| Formula | Symmetry | lab value | Functional | Remark | Result |
|---|---|---|---|---|---|
| Ge₂NbTi₂Zr | P4mm, tetragonal | - | rSCAN | doubtful: it includes the strain energy of another functional's geometry | formation energy -0.69 eV per atom |
| GaN | R3m, rhombohedral | GaN (P63mc): electronic permittivity = 5.5, refractive index = 2.33 | r2SCAN+D4 | - | lowest optical phonon at the zone centre (negative if imaginary) 90.30 cm⁻¹; mean electronic relative permittivity 5.432; long-wavelength refractive index (mean over directions) 2.331; birefringence (extraordinary less ordinary index) 0.015 |